reaction Ru(acac)* + O* → Ru* + CH3C(O)2CHC(CH3)O* on Ru(10-15), acac: acetylacetonate by optB88-vdW//rev-vdW-DF2 (remark: the same calculation in rev-vdW-DF2 missed its lab check; a much lower path may exist) -> activation barrier from reactants adsorbed at infinite separation 2.36 eV